tetragonal CsRbCaH₄ (space group I4mm, No. 107) | mTASK | electron effective mass 0.92 electron masses
Zn4SeTe3 (space group P4/mmm) | LDA | lowest optical phonon at the zone centre (negative if imaginary) -73.01 cm⁻¹
cubic ZrNbF₆ (space group Fm-3m, No. 225) | r2SCAN (remark: doubtful: the cells may be in different spin or electronic states, so their differences needn't come from the stated change) | lowest optical phonon at the zone centre (negative if imaginary) 71.79 cm⁻¹
TiNb3CN3 (space group Pm-3m) | SevenNet-l3i5 (machine-learned potential) | shear modulus (Hill average) 105.2 GPa | Young's modulus (Hill average) 282.6 GPa | elastic constant C11 527.6 GPa | elastic constant C12 185.3 GPa | elastic constant C44 75.16 GPa | Poisson's ratio (Hill average) 0.343